Calculated properties

With r²SCAN ΔSCF on r²SCAN+rVV10 geometries, we obtain for a surface O atom (bonded to 2 Hf, and to C of the adsorbate; 2.2 Å below the adsorbate-free surface's top heavy atom) beside intact adsorbed CH2 on non-crystalline HfO2 carrying 6.7 OH per nm² of surface (coverage 0.84 per nm²) (remark: its lab check passed, but had no case like this; one small patch, and a learned potential made the glass; at best metastable, as a reacted form is lower; a bond of the surface opens) a BE(O 1s) relative to E_vac of the surface prior to adsorption (single-line experimental calibration) of 535.48 eV, a ΔBE(O 1s) vs. the substrate peak of 1.13 eV, an initial-state contribution to the substrate-referenced oxygen 1s binding-energy shift of 0.72 eV and a relaxation contribution to the O 1s chemical shift with respect to the substrate peak of 0.41 eV. With HSE06 ΔSCF on r²SCAN+rVV10 geometries, we obtain for a surface O atom (bonded to Si, and to Ru of the adsorbate; 0.5 Å below the adsorbate-free surface's top heavy atom; one of 2 alike) beside the adsorbed product of the step O-H* + O-Ru(C5H5)* → (O)2Ru* + CpH (earlier: RuCp2 binds at O-H and loses Cp as CpH) on non-crystalline SiO2 carrying 4.1 OH per nm² of surface (coverage 0.69 per nm²) (remark: its lab check passed, but had no case like this; one small patch, and a learned potential made the glass; the surface is metastable, as it has a lower form; the product may have lower forms) a BE(O 1s) relative to E_vac of the surface prior to adsorption (single-line experimental calibration) of 536.97 eV and a ΔBE(O 1s) vs. the substrate peak of -1.20 eV.